DFT results

Crystal; Symmetry; System; experiment; Functional; Remark; Result
WMoS2Se2; Pm; -1.5% (001) biaxial strain; -; PBE+D3(BJ); without LO-TO splitting; highest Γ-point phonon frequency 435 cm⁻¹
MoO2Br2; Cc; -; -; rev-vdW-DF2; -; "minimum distance from Mo to its nearest neighbors 1.743 Å; distance from Mo to its farthest first-shell neighbor 1.765 Å"
ordered Ta1.5Nb0.5O5; Pmm2; -1% (100) biaxial strain; -; DFT-PBE; -; "lattice parameter along the a axis 3.865 Å; cell parameter along the b axis 7.347 Å; unit-cell parameter c 6.172 Å; ρ_calc 7.541 g/cm^3; ⟨dNN⟩ 1.936 Å; minimum distance from Nb to its nearest neighbors 1.915 Å"
LaYN2; C2/m; +0.75% [010]/[001] shear strain; -; PET-MAD-S 1.6+D3(BJ) (machine-learned potential); -; "E_strained − E_unstrained 0.292 meV atom⁻¹; shear stress 0.723 GPa"
3C-SiC; -; -; formation enthalpy = -65 kJ/mol (β, 298.15 K); WC; -; ΔEf -0.3 eV per atom
CdI2-type MgBr2; -; -; -; PBE+D3(BJ); -; average volume per atom 26 Å³ per atom
La2GaAlO6; R-3; -; -; r2SCAN+rVV10; -; average electron effective mass 1.33 mₑ
Sr3Zr2O7; I4/mmm; -; -; DFT-PBEsol; -; "ρ_calc 5.215 g/cm^3; ⟨dNN⟩ 2.191 Å; lattice parameter along the a axis 4.125 Å; unit-cell parameter c 20.85 Å; average distance from the Zr site to its 6 nearest neighbors 2.069 Å"